First-principles data

SCAN+rVV10 gives a neutral Ru vacancy in RuIn2 (P4/mmm) (24-atom cell) a density of states within about 0.4 eV of the Fermi level of 0.446 states/eV per atom. DFT (PBEsol) predicts that a gold atom occupying a platinum lattice site (14-fold site) in Pt3Mg4 (R-3m) (1 in 12) has a density of states within about 0.4 eV of the Fermi level of 0.324 states/eV per atom. DFT (PBEsol) predicts that a neutral tellurium vacancy (next to 1 V and 2 Zr) in a sheet of VZr2Te6 (27-atom cell) has a density of states within about 0.4 eV of the Fermi level of 0.595 states/eV per atom, a spin polarisation near the Fermi level of 35.12 % and a largest spin moment on one atom of 1.534 μB. DFT (PBEsol) gives neutral antisite copper on the nickel sublattice in Cu4Ag2Ni (I4mm) (35-atom cell) a density of states within about 0.4 eV of the Fermi level of 0.396 states/eV per atom. DFT-LDA predicts that NbWGeSi3 (P4mm) has a density of states within about 0.4 eV of the Fermi level of 0.259 states/eV per atom. r²SCAN+SOC gives Y substituting for Hf in Co2HfSi2 (I4/mmm) (1 in 5) a density of states within about 0.4 eV of the Fermi level of 0.488 states/eV per atom. HSE06 hybrid DFT predicts that In4AgSbSe8 (R3m) has a density of states within about 0.4 eV of the Fermi level of 0.110 states/eV per atom. HSE06 hybrid DFT predicts that a neutral zirconium vacancy (site 2 of 2) in Zr3Hf2YN6 (P-1) (36-atom cell) has a density of states within about 0.4 eV of the Fermi level of 0.208 states/eV per atom. r2SCAN meta-GGA predicts that a neutral zinc vacancy (5-fold site) in AlZn3Cu4Ca2 (P-4m2) (30-atom cell) has a density of states within about 0.4 eV of the Fermi level of 0.416 states/eV per atom. DFT (PBEsol) predicts that a nickel atom occupying a manganese lattice site (3-fold site) in Mn6B2Si (Immm) (1 in 24) (remark: doubtful) has a density of states within about 0.4 eV of the Fermi level of 1.043 states/eV per atom, a spin polarisation near the Fermi level of 1.83 % and a largest spin moment on one atom of 1.067 μB. HSE06 hybrid DFT predicts that a neutral fluorine vacancy (site 1 of 2) in AgPdRb2F6 (I4/mmm) (30-atom cell) (remark: doubtful: the run may have ended in a false, metastable or unconverged electronic or spin state) has a density of states within about 0.4 eV of the Fermi level of 0.152 states/eV per atom. HSE06 hybrid DFT predicts that Lu2MgGe2 (P4/mbm) has a density of states within about 0.4 eV of the Fermi level of 0.207 states/eV per atom. HSE06 hybrid DFT gives a neutral palladium vacancy in Sn3PdSr (I4mm) (25-atom cell) a density of states within about 0.4 eV of the Fermi level of 0.300 states/eV per atom. HISS predicts that a neutral Si vacancy in Mg2Ir2Si (P4/mbm) (40-atom cell) has a density of states within about 0.4 eV of the Fermi level of 0.220 states/eV per atom. GAM gives Al3Nb2 (Fdd2) a density of states within about 0.4 eV of the Fermi level of 0.547 states/eV per atom. HSE06 hybrid DFT predicts that an osmium atom occupying a ruthenium lattice site in Ru2MgGe2 (I4/mmm) (1 in 10) has a density of states within about 0.4 eV of the Fermi level of 0.196 states/eV per atom. r2SCAN meta-GGA predicts that Zn substituting for Ge in Hf2Ti2GeSi7 (C2) (1 in 4) has a density of states within about 0.4 eV of the Fermi level of 0.349 states/eV per atom. LAK gives Pt4SrGe2 (P4_2/mnm) a density of states within about 0.4 eV of the Fermi level of 0.392 states/eV per atom. HSEsol predicts that a neutral S vacancy (3-fold site) in Ni4AuS8 (F-43m) (26-atom cell) has a density of states within about 0.4 eV of the Fermi level of 0.311 states/eV per atom. HSE06 hybrid DFT predicts that A15 IrTi3 has a density of states within about 0.4 eV of the Fermi level of 0.891 states/eV per atom. HSE06 hybrid DFT predicts that a neutral Ga vacancy (5-fold site) in Sr2Au4Ga3Al (P-4m2) (30-atom cell) has a density of states within about 0.4 eV of the Fermi level of 0.379 states/eV per atom. DFT (PBEsol) predicts that a silicon atom occupying a germanium lattice site in Ni5CoGe2 (Pbam) (1 in 8) has a density of states within about 0.4 eV of the Fermi level of 0.839 states/eV per atom, a spin polarisation near the Fermi level of -23.19 %, a net spin moment of the cell of 4.519 μB and a largest spin moment on one atom of 0.579 μB. mBEEF gives Mo3TaGe7Si (Pm) a density of states within about 0.4 eV of the Fermi level of 0.237 states/eV per atom. BEEF-vdW gives AgY2Mg (Fm-3m) a density of states within about 0.4 eV of the Fermi level of 1.095 states/eV per atom.